Calculated properties

crystal	symmetry	functional	cell volume per atom [Å^3/atom]
Ir2Si2Sr	I4/mmm	revTPSS	17.4